aqueous cleavage of the Si-O bond of Si(OSi(OH)3)2(OH)-OSi(OH)3 (a cluster model of SiO2) by water, 3 further explicit waters, in pure water, associative path by PBE0-D3(BJ)/SMD//B3LYP-D4 (remark: this method missed its lab check) => Gibbs free energy of association of the separated reactants into the reactant complex at 25 °C -8.1 kJ/mol, G_rel of the intermediate (adduct, 25 °C, separated reactants as reference) 71.4 kJ/mol, Gibbs free energy of TS2 (Si–O bond cleavage with H transfer) relative to the separated reactants at 25 °C 80.4 kJ/mol, Gibbs free energy change from the separated reactants to the product complex at 25 °C 16.8 kJ/mol
aqueous Ge(OH)2F-OGe(OH)3 + HF reaction (Ge–O cleavage, GeO2 cluster model), 3 further explicit waters, etchant at 1 mol/L, associative path by ωB97M-V/C-PCM//B3LYP-D4 (remark: this method missed its lab check) => Gibbs free energy of association of the separated reactants into the reactant complex at 25 °C 21.4 kJ/mol, Gibbs energy of activation for TS1 measured from the separated reactants (Ge-F formation and H transfer, 25 °C) 17.7 kJ/mol, free-energy difference at 25 °C (first intermediate, an adduct, minus separated reactants) 8.0 kJ/mol, ΔG(IM2) relative to isolated reactants (adduct, T = 25 °C) 2.1 kJ/mol, G(TS3, Ge-O forming) − G(separated reactants) at 25 °C 6.0 kJ/mol, G(INT3, adduct) − G(separated reactants) at 25 °C -5.5 kJ/mol
aqueous cleavage of the Si-O bond of SiF3-OSi(CH3)3 (a cluster model of a silylated oxide or low-k film) by HF, 3 further explicit waters, etchant at 1 mol/L, associative path by PBE0-D3(BJ)/SMD//B3LYP-D4 (remark: this method missed its lab check) => Gibbs free energy of association of the separated reactants into the reactant complex at 25 °C 28.3 kJ/mol, first transition-state Gibbs energy referenced to infinitely separated reactants (silicon–fluorine bond formation and 2 hydrogen transfers, 25 °C) 44.0 kJ/mol, free-energy difference at 25 °C (first intermediate, an adduct, minus separated reactants) 17.9 kJ/mol, TS2 free energy at 25 °C referenced to infinitely separated reactants (Si-O bond forming, 2 H transfers) 41.7 kJ/mol, ΔG(IM2) relative to isolated reactants (adduct, T = 25 °C) 14.8 kJ/mol, relative Gibbs energy of TS3 (Si-O scission and H transfer, 25 °C, separated reactants = 0) 49.2 kJ/mol
aqueous oxidation of the Si-H bond of SiH(SiH3)2-H (a cluster model of silicon) by H2O2 with H3O⁺, 3 further explicit waters, etchant at 1 mol/L, its parts already together, one-step oxidation by LC-ωPBE-D3(BJ)/SMD//B3LYP-D4 (remark: this method missed its lab check) => Gibbs free energy of association of the separated reactants into the reactant complex at 25 °C 16.9 kJ/mol, Gibbs free energy of activation relative to the separated reactants at 25 °C (Si–O and H–O forming, Si–H and O–O breaking, 2 H transferred) 164.5 kJ/mol, Gibbs free energy change from the separated reactants to the product complex at 25 °C -393.7 kJ/mol
aqueous cleavage of the Al-O bond of [Al(OH)(H2O)4-OH2]²⁺ by water, 3 further explicit waters, in pure water, water exchange by DLPNO-CCSD(T)/CBS//B3LYP-D4 plus ωB97M-V/SMD solvation (remark: this method missed its lab check; continuum solvation is poor at so high a charge) => Gibbs free energy of association of the separated reactants into the reactant complex at 25 °C -12.3 kJ/mol, free energy change from the separate reactants to the Al-O bond-breaking transition state at 25 °C 16.8 kJ/mol, Gibbs free energy change from the separated reactants to the product complex at 25 °C -14.5 kJ/mol
the aqueous cleavage of the B-F bond of [B(OH)2F-F]⁻ by water, 3 further explicit waters, in pure water, dissociative path by r2SCAN-D4/SMD//B3LYP-D4 (remark: this method missed its lab check) => Gibbs free energy of association of the separated reactants into the reactant complex at 25 °C 5.6 kJ/mol, Gibbs energy of the first transition state relative to the separated reactants (B-F breaks, 25 °C) 46.0 kJ/mol, free-energy change at 25 °C from the separated reactants to the intermediate with the bond broken and the site left vacant 14.9 kJ/mol, Gibbs energy at 25 °C of the second transition state, where the boron–oxygen bond forms, referenced to infinitely separated reactants 45.9 kJ/mol, Gibbs free energy change from the separated reactants to the product complex at 25 °C 25.4 kJ/mol
solution-phase oxidation by HO2⁻ of the Ge–Si linkage in Ge(SiH3)(OH)2–SiH3 (a cluster mimicking SiGe, with water as solvent), 4 further explicit waters, etchant at 1 mol/L, multistep oxidation by LC-ωPBE-D3(BJ)/SMD//B3LYP-D4 (remark: this method missed its lab check) => Gibbs free energy of association of the separated reactants into the reactant complex at 25 °C 6.6 kJ/mol, activation free energy from the separated reactants to the first transition state (Si–O bond formation) at 25 °C 21.6 kJ/mol, ΔG(INT) vs. separated reactants (bond intact, 25 °C) 15.2 kJ/mol, Gibbs energy of the second transition state relative to the separated reactants (Ge-O forms, Ge-Si breaks, O-O breaks and H transfer, 25 °C) 47.3 kJ/mol, Gibbs free energy change from the separated reactants to the product complex at 25 °C -453.4 kJ/mol
the aqueous cleavage of the Ge-Si bond of GeH2(SiH3)-SiH3 (a cluster model of SiGe) by acid hydrolysis with H3O⁺, 3 further explicit waters, etchant at 1 mol/L, direct path with no adduct by ωB97M-V/SMD//B3LYP-D4 (remark: this method missed its lab check) => Gibbs free energy of association of the separated reactants into the reactant complex at 25 °C 35.9 kJ/mol, ΔG(25 °C) for separated reactants → TS (Ge–Si cleavage with Ge–O formation and 2 H transfers) 204.9 kJ/mol, Gibbs free energy change from the separated reactants to the product complex at 25 °C 34.6 kJ/mol
Si-O bond breaking by H3PO4(aq) plus H3O⁺(aq) in SiO2 modeled as a Si(OH)2F-OSi(OH)3 cluster, 3 further explicit waters, etchant at 1 mol/L, its parts already together, associative path by ωB97M-V/SMD//B3LYP-D4 (remark: this method missed its lab check) => Gibbs free energy of association of the separated reactants into the reactant complex at 25 °C 4.2 kJ/mol, activation free energy from the separated reactants to the first transition state (Si–O bond formation) at 25 °C 44.3 kJ/mol, free-energy difference at 25 °C (first intermediate, an adduct, minus separated reactants) 34.0 kJ/mol, G_rel of the 2nd TS (H transfer, 25 °C, reference: reactants at infinite separation) 55.3 kJ/mol, ΔG(IM2) relative to isolated reactants (adduct, T = 25 °C) 47.1 kJ/mol, free energy of the third transition state (Si-O bond breaking) with respect to the isolated reactants at 25 °C 47.2 kJ/mol
the aqueous cleavage of the Si-Si bond of SiH3-SiH3 (a cluster model of silicon) by OH⁻ with N(CH3)4⁺, 3 further explicit waters, etchant at 1 mol/L, its parts already together, associative path by r2SCAN-D4/SMD//B3LYP-D4 (remark: this method missed its lab check) => Gibbs free energy of association of the separated reactants into the reactant complex at 25 °C 23.7 kJ/mol, activation free energy from the separated reactants to the first transition state (Si–O bond formation) at 25 °C 43.3 kJ/mol, free-energy difference at 25 °C (first intermediate, an adduct, minus separated reactants) 33.6 kJ/mol, ΔG_TS2 (Si-Si breaking, T = 25 °C, relative to the free reactants) 40.0 kJ/mol, free energy of intermediate 2, with the bond cleaved and a new group on the centre, relative to the isolated reactants at 25 °C 23.5 kJ/mol, free energy of the H-transfer transition state TS3 relative to the isolated reactants at 25 °C 17.0 kJ/mol
aqueous oxidation of the Ge-Ge bond of GeH2(GeH3)-GeH3 (a cluster model of germanium) by peracetic acid with HF, 3 further explicit waters, etchant at 1 mol/L, its parts already together, one-step oxidation by LC-ωPBE-D3(BJ)/SMD//B3LYP-D4 (remark: this method missed its lab check) => Gibbs free energy of association of the separated reactants into the reactant complex at 25 °C 21.1 kJ/mol, Gibbs energy of the transition state relative to the separated reactants (2 Ge-O bonds form, Ge-Ge breaks, O-O breaks and H transfer, 25 °C) 178.9 kJ/mol, Gibbs free energy change from the separated reactants to the product complex at 25 °C -344.2 kJ/mol
the aqueous cleavage of the Ge-H bond of GeH(GeH3)2-H (a cluster model of germanium) by H3PO4, 3 further explicit waters, etchant at 1 mol/L, direct path with no adduct by LC-ωPBE-D3(BJ)/SMD//B3LYP-D4 (remark: this method missed its lab check) => Gibbs free energy of association of the separated reactants into the reactant complex at 25 °C 28.6 kJ/mol, activation free energy ΔG‡ for Ge–H scission with Ge–O bond formation and 3 H transfers at 25 °C (referenced to infinitely separated reactants) 150.5 kJ/mol, Gibbs free energy change from the separated reactants to the product complex at 25 °C 15.0 kJ/mol
cleavage of the Si–Si bond in the Si cluster model Si(SiH3)(OH)2-SiH3 by aqueous HF2⁻, 3 further explicit waters, etchant at 1 mol/L, associative path by LC-ωPBE-D3(BJ)/SMD//B3LYP-D4 (remark: this method missed its lab check) => Gibbs free energy of association of the separated reactants into the reactant complex at 25 °C 15.6 kJ/mol, first transition-state Gibbs energy referenced to infinitely separated reactants (silicon–fluorine bond formation and 2 hydrogen transfers, 25 °C) 50.3 kJ/mol, free-energy difference at 25 °C (first intermediate, an adduct, minus separated reactants) 36.6 kJ/mol, ΔG_TS2 (Si-Si breaking, T = 25 °C, relative to the free reactants) 71.0 kJ/mol, free energy of intermediate 2, with the bond cleaved and a new group on the centre, relative to the isolated reactants at 25 °C 54.1 kJ/mol, Gibbs free energy change from the separated reactants to the product complex at 25 °C -94.0 kJ/mol
the aqueous cleavage of the Ti-N bond of Ti(OH)3-NHTi(OH)3 (a cluster model of the oxidised surface of a nitride of Ti) by HBr, 3 further explicit waters, etchant at 1 mol/L, its parts already together, a path on which the metal first binds the new group by PBE0-D3(BJ)/SMD//B3LYP-D4 (remark: this method missed its lab check; includes the metal's uptake of water; the metal may hold too few waters; forms with a further bridge, which can be much lower, were left out) => Gibbs free energy of association of the separated reactants into the reactant complex at 25 °C -45.0 kJ/mol, ΔG of the intermediate vs. separated reactants (bond intact, new ligand other than H2O on the metal, 25 °C) -28.8 kJ/mol, G_rel(TS2) at 25 °C (Ti–N bond rupture, isolated reactants = 0) -8.1 kJ/mol, Gibbs free energy change from the separated reactants to the product complex at 25 °C -71.1 kJ/mol
Si–O bond rupture in Si(OH)F2-OH on reaction with HF in aqueous medium, 3 further explicit waters, etchant at 1 mol/L, associative path by LC-ωPBE-D3(BJ)/SMD//B3LYP-D4 (remark: this method missed its lab check) => Gibbs free energy of association of the separated reactants into the reactant complex at 25 °C 16.0 kJ/mol, Gibbs energy of activation for TS1 measured from the separated reactants (Si-F formation and H transfer, 25 °C) 34.7 kJ/mol, free-energy difference at 25 °C (first intermediate, an adduct, minus separated reactants) 12.9 kJ/mol, G_rel of the 2nd TS (H transfer, 25 °C, reference: reactants at infinite separation) 11.3 kJ/mol, ΔG(IM2) relative to isolated reactants (adduct, T = 25 °C) 10.5 kJ/mol, Gibbs free energy change from the separated reactants to the product complex at 25 °C 6.9 kJ/mol
aqueous Ga-P scission with OH⁻ as the etching species (Ga(OH)2(H2O)-PH2 cluster for GaP), 2 further explicit waters, etchant at 1 mol/L, hydrolysis by ωB97M-V/SMD//B3LYP-D4 (remark: this method missed its lab check; includes the metal's uptake of water; the metal may hold too few waters) => Gibbs free energy of association of the separated reactants into the reactant complex at 25 °C -62.8 kJ/mol, Gibbs free energy of the first transition state (Ga-O bond formation and Ga-P bond cleavage) relative to the separated reactants at 25 °C 31.4 kJ/mol, Gibbs energy of the intermediate relative to the separated reactants (with the bond broken and no new group other than water on the metal, 25 °C) 10.8 kJ/mol, G_rel of the 2nd TS (H transfer, 25 °C, reference: reactants at infinite separation) 10.8 kJ/mol, Gibbs free energy change from the separated reactants to the product complex at 25 °C -68.0 kJ/mol